ωB97M(2)//PBE0-D3(BJ) gives the gas-phase reaction AlMeCl2(NHMe2) → AlMeCl2 + HNMe2 (remark: this method missed its lab check) a bond dissociation enthalpy (BDE) at 298 K of 157.0 kJ mol⁻¹. ωB97M-V//PBE0-D3(BJ) gives the gas-phase reaction SbMe2(hmds) → SbMe2 + hmds (hmds: bis(trimethylsilyl)amido) (remark: not checked against measurements) a bond dissociation enthalpy (BDE) at 298 K of 287.3 kJ mol⁻¹, a Gibbs free energy of reaction at 298 K and 1 bar of 222 kJ mol⁻¹, a Gibbs free energy of reaction at 500 K and 1 bar of 178 kJ mol⁻¹ and a Gibbs free energy of reaction at 700 K and 1 bar of 135 kJ mol⁻¹. ωB97M(2)//PBE0-D3(BJ) predicts that the gas-phase reaction WF5(NHMe) → WF5 + NHMe (remark: not checked against measurements) has a bond dissociation enthalpy (BDE) at 298 K of 327.6 kJ mol⁻¹. ωB97M-V//PBE0-D3(BJ) gives the gas-phase reaction Ti(NMe2)2(OiPr)2 → Ti(NMe2)(OiPr)2 + NMe2 (remark: not checked against measurements; unsure, as CCSD(T) disagrees) a bond dissociation enthalpy (BDE) at 298 K of 291.3 kJ mol⁻¹, a Gibbs free energy of reaction at 298 K and 1 bar of 231 kJ mol⁻¹, a Gibbs free energy of reaction at 500 K and 1 bar of 190 kJ mol⁻¹ and a Gibbs free energy of reaction at 700 K and 1 bar of 149 kJ mol⁻¹. ωB97M-V//PBE0-D3(BJ) gives the gas-phase reaction InMe2(OtBu) → InMe2 + OtBu (remark: not checked against measurements) a bond dissociation enthalpy (BDE) at 298 K of 339.0 kJ mol⁻¹, a Gibbs free energy of reaction at 298 K and 1 bar of 285 kJ mol⁻¹, a Gibbs free energy of reaction at 500 K and 1 bar of 245 kJ mol⁻¹ and a Gibbs free energy of reaction at 700 K and 1 bar of 206 kJ mol⁻¹. CCSD(T)//PBE0-D3(BJ) predicts that the gas-phase reaction BiCl2(NMe2) → BiCl2 + NMe2 (remark: not checked against measurements) has a bond dissociation enthalpy (BDE) at 298 K of 195.4 kJ mol⁻¹. ωB97M(2)//PBE0-D3(BJ) predicts that the gas-phase reaction VHCl3 → VCl3 + H (remark: not checked against measurements) has a bond dissociation enthalpy (BDE) at 298 K of 186.9 kJ mol⁻¹. r2SCAN-D4//PBE0-D3(BJ) gives the gas-phase reaction Zr(NMe2) → Zr + NMe2 (remark: not checked against measurements; a ground state's spin is unsure; spin-orbit coupling is treated only roughly) a bond dissociation enthalpy (BDE) at 298 K of 327.8 kJ mol⁻¹. r2SCAN-D4//PBE0-D3(BJ) gives the gas-phase reaction Ag(hfac)(vtms) → Ag(hfac) + SiMe3(vinyl) (hfac: hexafluoroacetylacetonato, vtms: vinyltrimethylsilane) (remark: not checked against measurements) a bond dissociation enthalpy (BDE) at 298 K of 155.4 kJ mol⁻¹. r2SCAN-D4//PBE0-D3(BJ) gives the gas-phase reaction SiH2F2 → SiH2F + F a bond dissociation enthalpy (BDE) at 298 K of 645.6 kJ mol⁻¹. CCSD(T)//PBE0-D3(BJ) gives the gas-phase reaction GeFCl3 → GeCl3 + F a bond dissociation enthalpy (BDE) at 298 K of 503.8 kJ mol⁻¹. PBE0-D3(BJ) gives the gas-phase reaction Rh(hfac)(C2H4)2 → Rh(hfac)(C2H4) + C2H4 (hfac: hexafluoroacetylacetonato) (remark: not checked against measurements) a bond dissociation enthalpy (BDE) at 298 K of 179.2 kJ mol⁻¹ and a ΔrS(298 K, 1 bar) of 179 J/(mol K). CCSD(T)//PBE0-D3(BJ) gives the gas-phase reaction GaMeF2 → GaF2 + Me (remark: not checked against measurements) a bond dissociation enthalpy (BDE) at 298 K of 331.5 kJ mol⁻¹. ωB97M(2)//PBE0-D3(BJ) predicts that the gas-phase reaction BaH2 → BaH + H (remark: not checked against measurements) has a bond dissociation enthalpy (BDE) at 298 K of 231.4 kJ mol⁻¹. PBE0-D3(BJ) predicts that the gas-phase reaction Cu(acac)(N2) → Cu(acac) + N2 (acac: acetylacetonato) (remark: this method missed its lab check) has a bond dissociation enthalpy (BDE) at 298 K of 82.0 kJ mol⁻¹ and a ΔrS(298 K, 1 bar) of 136 J/(mol K). ωB97M(2)//PBE0-D3(BJ) gives the gas-phase reaction SiH3(NHtBu) → SiH3 + NHtBu (remark: not checked against measurements) a bond dissociation enthalpy (BDE) at 298 K of 408.5 kJ mol⁻¹.